rVV10 predicts that C26H26Br2N2Se3 (P-1) has a volume of 11 Å³/atom. PET-MAD-S 1.6 (machine-learned potential) gives vanadium chromium antimonide (V3Cr3Sb2) (R32) (external pressure of 5 GPa) a volume of 14 Å³/atom.